With HSE06, we obtain for N-doped amorphous In-Zn-O (one N_O, In:Zn = 2:1) (at an O site originally bonded to Zn at 1.87 Å, In at 2.04 Å, Zn at 2.05 Å) (remark: a learned potential made the glass; not checked against measurements, and a related check on crystals missed; a single hole may be bound too weakly; one site in one model) an effective correlation energy U_eff of 0.18 eV.
With HISS, we obtain for interstitial O in amorphous In-Ga oxide (In:Ga = 1:2) (at a site where it rests at charge 0 as a peroxide ion, with O bonded to Ga at 2.00 Å, In at 2.27 Å, and O bonded to Ga at 1.91 Å, Ga at 2.02 Å) (remark: a learned potential made the glass; not checked against measurements, and a related check on crystals missed; a single hole may be bound too weakly; one site in one model) an effective correlation energy U_eff of -0.14 eV.
Calculations on interstitial H near the interface of amorphous HfO2 on amorphous In2O3 (0.5 Å into the amorphous HfO2 from interface 2, bonded to 1 O at charge +1, bonded to 2 In at charge -1) with HSE06 (remark: one site in one model; its depth differs with its charge; this method missed its lab check) yield a Hubbard U of the defect level, U_eff, with q = 0 as the middle charge state of -3.99 eV.
With HISS, we obtain for N vacancy close to the Si(001)/Si3N4 interface (0.1 Å into Si from interface 1, 3-fold Si-coordinated site) (remark: one site in one model; the same calculation in HSE06 missed its lab check) a Hubbard U of the defect level, U_eff, with q = 0 as the middle charge state of 0.63 eV.
With DD-PBE0, we obtain for an interstitial O2 molecule in amorphous In-Zn oxide (In:Zn = 1:2) (at a site beside a void where it rests at charge 0 as a triplet O2 molecule, with O bonded to In at 2.52 Å, In at 2.55 Å, and O bonded to Zn at 2.49 Å) (remark: a learned potential made the glass; not checked against measurements, and a related check on crystals missed; one site in one model; includes a lasting rearrangement of the glass) an effective correlation energy U_eff of 0.07 eV.
Calculations on interstitial O in amorphous In-Ga-Zn oxide (In:Ga:Zn = 5:1:6) (at a site where it rests at charge 0 as a peroxide ion, with O bonded to Ga at 1.88 Å, In at 2.37 Å, and O bonded to Zn at 2.01 Å, Zn at 2.12 Å, In at 2.36 Å) with HISS (remark: a learned potential made the glass; not checked against measurements, and a related check on crystals missed; a single hole may be bound too weakly; one site in one model; includes a lasting rearrangement of the glass) yield an effective correlation energy U_eff of 0.29 eV.
With HSE06 (relaxed in HSE06), we obtain for interstitial O in loosely packed, low-density amorphous InGaZnO4 (4.75 g/cm³) (site with a peroxide configuration at q = 0, O–Ga bonds of 1.90 and 1.95 Å on one O, O–Zn of 2.07 Å and O–In of 2.33 Å on the other) (remark: a learned potential made the glass; not checked against measurements, and a related check on crystals missed; one site in one model) an effective correlation energy U_eff of -0.32 eV.
Calculations on N_O in amorphous In-Ga-Zn-O (In:Ga:Zn = 2:1:3) (O site originally coordinated by two Zn at 1.85 and 2.10 Å and one In at 2.15 Å) with HISS (remark: a learned potential made the glass; not checked against measurements, and a related check on crystals missed; a single hole may be bound too weakly; one site in one model) yield an effective correlation energy U_eff of -0.16 eV.
Calculations on O vacancy near the amorphous Al2O3/amorphous InGa3Zn2O8 interface (z = 0.4 Å into a-Al2O3 (z = 0 at interface 2), bonding neighbors: 2 Al, 1 Ga, 1 In) with HISS (remark: one site in one model; a nearby site is lower; a lower state of another sort isn't counted; includes a wider rearrangement of the stack; not converged with the cell's size; a lower structure may be missing; the same calculation in HSE06 missed its lab check) yield a Hubbard U of the defect level, U_eff, with q = +1 as the middle charge state of -2.20 eV.
With TASK, we obtain for a Si dangling bond (backed by two Si and one Ge) near the interface of nitrided SiO2 on Si0.75Ge0.25(110) strained to Si (0.7 Å into the Si0.75Ge0.25 from interface 1) (remark: one site in one model; the same calculation in HSE06 failed its lab check on Si and SiC) a Hubbard U of the defect level, U_eff, with q = 0 as the middle charge state of 0.86 eV.
With r²SCAN, we obtain for N_O in amorphous In-Ga-Zn-O (In:Ga:Zn = 10:1:1) (where the host O atom was bonded to Zn at 2.09 Å and to In at 2.08, 2.11 and 2.52 Å) (remark: a learned potential made the glass; not checked against measurements, and a related check on crystals missed; a single hole may be bound too weakly; one site in one model; may include the glass's own relaxation) an effective correlation energy U_eff of -0.31 eV.
With HSE06, we obtain for N-doped amorphous In-Ga-O (one N_O, In:Ga = 1:1) (substitution at O sites coordinated to 1 In and 2 Ga, mean of 7 sites) (remark: a learned potential made the glass; not checked against measurements, and a related check on crystals missed; a single hole may be bound too weakly) an effective correlation energy U_eff of -0.26 eV.
Calculations on a Si dangling bond (backed by three Si, a model of the Pb1 centre) near the interface of SiO2/Si(001) (model 2) (1.1 Å deep in Si, measured from interface 2) with r²SCAN (remark: one site in one model; the same calculation in HSE06 failed its lab check) yield a Hubbard U of the defect level, U_eff, with q = 0 as the middle charge state of 1.04 eV.
With HSE06 (relaxed in HSE06), we obtain for self-trapped holes (peroxide, charge state +2) in amorphous In-Ga-O (In:Ga = 3:1) (within a few Å of an O site at EV, initial d(O–In) = 2.05, 2.14, 2.19 Å) (remark: a learned potential made the glass; not checked against measurements, and a related check on crystals missed; one site in one model; a lower form of another sort isn't counted) an effective correlation energy U_eff of -1.77 eV.
With r²SCAN, we obtain for O interstitial in amorphous Ga-Zn-O (Ga:Zn = 1:1) (at a site where it rests at charge 0 as a peroxide ion, with O bonded to Ga at 1.98 Å, Zn at 2.15 Å, and O bonded to Ga at 1.92 Å, Zn at 1.98 Å, Zn at 2.15 Å) (remark: a learned potential made the glass; not checked against measurements, and a related check on crystals missed; a single hole may be bound too weakly; one site in one model) an effective correlation energy U_eff of -0.15 eV.
Calculations on O interstitial in 1:4:1 (In:Ga:Zn) amorphous In-Ga-Zn oxide (at a site where it rests at charge 0 as a peroxide ion, with O bonded to Ga at 1.84 Å, Zn at 2.04 Å, and O bonded to In at 2.22 Å, Ga at 2.28 Å) with HISS (remark: a learned potential made the glass; not checked against measurements, and a related check on crystals missed; a single hole may be bound too weakly; one site in one model; includes a lasting rearrangement of the glass; a lower form of another sort isn't counted) yield an effective correlation energy U_eff of -1.50 eV.
With r²SCAN, we obtain for O vacancy near the amorphous HfO2/amorphous InGa3Zn2O8 interface (distance to interface 2 = 5.0 Å, in a-InGa3Zn2O8, nearest neighbors 2 × Ga, 1 × In) (remark: one site in one model; a nearby site is lower; a lower state of another sort isn't counted; includes a wider rearrangement of the stack; not converged with the cell's size; a lower structure may be missing; the same calculation in HSE06 missed its lab check) a Hubbard U of the defect level, U_eff, with q = +1 as the middle charge state of -1.93 eV.
Calculations on O interstitial in amorphous Ga-Zn-O (Ga:Zn = 1:2) (at a site where it rests at charge 0 as a peroxide ion, with O bonded to Zn at 1.97 Å, Zn at 2.04 Å, Zn at 2.20 Å, and O bonded to Zn at 2.01 Å, Ga at 2.20 Å, Zn at 2.50 Å) with HISS (remark: a learned potential made the glass; not checked against measurements, and a related check on crystals missed; a single hole may be bound too weakly; one site in one model; includes a lasting rearrangement of the glass) yield an effective correlation energy U_eff of -0.34 eV.
With HSE06 (relaxed in HSE06), we obtain for a peroxide defect formed by hole self-trapping (charge state +2) in amorphous In-Ga-Zn-O (In:Ga:Zn = 5:1:3) (on atoms within a few Å of an O site at the top of the valence band, originally bonded to Zn at 1.95 Å, Zn at 2.05 Å, In at 2.15 Å, In at 2.19 Å) (remark: a learned potential made the glass; not checked against measurements, and a related check on crystals missed; one site in one model) an effective correlation energy U_eff of -1.09 eV.
Calculations on an O vacancy near the SiO2/4H-SiC(1-100) interface (site in the amorphous SiO2 film, 3.2 Å off interface 2, CN = 2 (Si)) with r²SCAN (remark: one site in one model; not converged with the cell's size; the same calculation in HSE06 missed its lab check) yield a Hubbard U of the defect level, U_eff, with q = +1 as the middle charge state of -0.98 eV.
Calculations on O vacancy near the amorphous SiO2/amorphous InGaZnO4 interface (site in the amorphous InGaZnO4 film, 1.2 Å off interface 2, CN = 3 (In)) with HSE06 (remark: one site in one model; not converged with the cell's size; an unsure charge correction; this method missed its lab check) yield a Hubbard U of the defect level, U_eff, with q = -1 as the middle charge state of -0.92 eV.
Calculations on interstitial hydrogen near the interfaces of Si3N4 with the two polar faces of GaN (0.0 Å into the amorphous Si3N4 from interface 2, the N face, (000-1), of GaN against Si3N4, bonded to 1 N at charge +1, bonded to 1 N at charge -1) with HSE06 (remark: one site in one model; the defect moves or rebonds away from this site; the H stays a proton, with its electrons on the stack's own atoms; this method missed its lab check) yield a Hubbard U of the defect level, U_eff, with q = 0 as the middle charge state of -2.52 eV.
With DD-PBE0, we obtain for an interstitial O2 molecule in amorphous In-Ga-Zn oxide (In:Ga:Zn = 3:2:1) (at a site beside a void where it rests at charge 0 as a triplet O2 molecule, with O bonded to Zn at 2.36 Å, and O bonded to no metal) (remark: a learned potential made the glass; not checked against measurements, and a related check on crystals missed; one site in one model) an effective correlation energy U_eff of 0.08 eV.
With DD-PBE0, we obtain for N on O's site in amorphous In-Ga-Zn oxide (In:Ga:Zn = 3:1:1) (at an O site originally bonded to In at 2.09 Å, In at 2.12 Å, In at 2.15 Å) (remark: a learned potential made the glass; not checked against measurements, and a related check on crystals missed; a single hole may be bound too weakly; one site in one model) an effective correlation energy U_eff of 0.72 eV.